Simulation summary

r2SCAN-D4//ωB97X-D3(BJ) run on the gas-phase dissociative ionization e⁻ + Rh(iPr-amd)(C2H4) → Rh(iPr-amd)⁺ + C2H4 + 2 e⁻, iPr-amd: N,N'-diisopropylacetamidinato (remark: not checked against measurements) finished: reaction threshold energy from thermochemistry at 0 K = 8.03 eV
PBEsol on r2SCAN geometries run on Ga atom dissolved interstitially in amorphous Al3O3N, mean over cells' lowest sites (remark: not checked against measurements; a learned potential made the glass) finished: (3+/+) thermodynamic transition level above the valence band edge = 1.19 eV
rev-vdW-DF2 run on reaction NiCp(NO)* → Ni(Cp)* + NO* on Ni/Si-terminated NiSi(111) precovered with 4.3 I per nm², 1.16 nm² cell (remark: the layer rearranges into a higher form than its reference, and a lower one may exist; a lower path, on which other bonds change too, may exist) finished: dTS(Ni-N), breaking bond = 3.55 Å, magnitude of the TS imaginary frequency with the slab atoms held fixed = 60 1/cm, Bader charge on the adsorbate in the transition state (net) = -2.19 e, ZPE(TS) − ZPE(reactant state) = 0.00 eV
HSE06+rVV10 on r2SCAN+rVV10 geometries run on one Ga atom on a free-standing octahedral (1T) ZrS2 monolayer missing one S atom from the upper face and a nearest S atom from the lower face (remark: the same calculation in r2SCAN+rVV10 missed its lab check; may not be converged; the empty opening is metastable) finished: energy at the top of the pass-through barrier, relative to the atom far from the sheet = -2.14 eV, ETS for penetration vs. adatom on the pristine sheet = 0.28 eV
r2SCAN+rVV10 run on SiO2(101) (α-cristobalite, 4.9 single silanols/nm²), band of the rock of CH3 bonded to O (4 modes per cell) at the reacting site after the step O-Hf(OMe)3* + H2O → O-Hf(OH)(OMe)2* + MeOH (earlier: Hf(OMe)4 monomer binds at O-H and loses OMe as MeOH), 1.6 nm² cell (remark: such values missed their lab check in r2SCAN+rVV10; the product may have lower forms) finished: ω_harm (intensity-weighted mean) = 1181 1/cm, harmonic frequency with H replaced by D = 914 1/cm
r2SCAN ΔSCF on r2SCAN+rVV10 geometries run on amorphous HfO2 with 6.7 OH groups/nm², surface Hf atom (bonded to 6 O, and to F of the adsorbate; 3.1 Å below the adsorbate-free surface's top heavy atom) beside intact adsorbed CF2, coverage 0.84 per nm² (remark: its lab check passed, but had no case like this; one small patch, and a learned potential made the glass; partly dissociated, with a bond stretched by over 18%; its calibration, in a metal, may not carry over; at best metastable, as a reacted form is lower; a bond of the surface opens; less sure for a transition metal in a compound) finished: EB(Hf 4f7/2) (adsorbate-free surface E_vac = 0, calibrated to one experimental line) = 20.96 eV
r²SCAN run on Cl occupying the oxygen site in amorphous 3:2:1 In-Ga-Zn oxide, at an O site originally bonded to Zn at 2.01 Å, In at 2.04 Å, In at 2.10 Å (remark: a learned potential made the glass; not checked against measurements; one site in one model) finished: Fermi level, counted upwards from the conduction band minimum, at which the ion takes two electrons and parts into a neutral O vacancy and a distant ion (charge +1) = 0.65 eV
HSE06 ΔSCF run on Si(001)–Si4O5N2 interface, Si atom (bonded to 1 N at 1.87 Å and 3 Si at 2.42 to 2.45 Å; bonded to the added N; 1.8 Å into the Si from the interface) at a Si dangling bond (backed by three Si, a centre of the Pb family) with N in place of the Si (charge 0; 0.8 Å into the Si from the interface) in a stack (remark: atoms' shifts narrowly missed their lab check; one small model of the interface; the frozen core made Si's shifts 12% too large in test molecules) finished: Si 2p binding energy shift with respect to the average in the interior of defect-free silicon = 1.07 eV